DFT results

[DFT-PBEsol] CaSrSF2 (space group P4/mmm), 2/2 superlattice: mean high-frequency relative permittivity = 3.878, n∞ (orientational average) = 1.969, extraordinary minus ordinary refractive index = -0.166
[DFT-PBEsol] Ag4Br3I (space group I-42m) (remark: doubtful): mean high-frequency relative permittivity = 5.109, n∞ (orientational average) = 2.260
[DFT-r2SCAN] K4Br3Cl (space group Imm2): mean high-frequency relative permittivity = 2.075, n∞ (orientational average) = 1.440
[DFT-PBEsol] RbKNaTaSe4 (space group I-4): mean high-frequency relative permittivity = 4.131, n∞ (orientational average) = 2.033, extraordinary minus ordinary refractive index = -0.012
[DFT-PBEsol] Mg4S2SeTe (space group Pm): mean high-frequency relative permittivity = 4.786, n∞ (orientational average) = 2.188
[DFT-PBEsol] Pb2CdS2Se (space group Cm) (remark: doubtful): mean high-frequency relative permittivity = 14.10, n∞ (orientational average) = 3.755
[DFT-PBEsol] CaMg2PAs (space group Cm): mean high-frequency relative permittivity = 8.659, n∞ (orientational average) = 2.943
[DFT-r2SCAN] SnZrMg4O8 (space group P2/m): mean high-frequency relative permittivity = 3.452, n∞ (orientational average) = 1.858
[DFT-r2SCAN] BiAl2NaO6 (space group R3) (remark: doubtful): mean high-frequency relative permittivity = 4.462, n∞ (orientational average) = 2.112
[DFT-PBEsol] SnBaO3 (space group Cmcm): mean high-frequency relative permittivity = 4.729, n∞ (orientational average) = 2.175 [experiment: SnBaO3 (Pm-3m): electronic permittivity 3.3 (single crystal, 298 K, flux-grown); SnBaO3 (cubic perovskite, Pm-3m): refractive index 2.09 (single crystal, at 600 nm)]
[DFT-PBEsol] Pt3Cs2Se4 (space group Fmmm): mean high-frequency relative permittivity = 7.127, n∞ (orientational average) = 2.670
[DFT-PBEsol] Zn3Cd3S2Se4 (space group Cm) (remark: doubtful): mean high-frequency relative permittivity = 7.055, n∞ (orientational average) = 2.656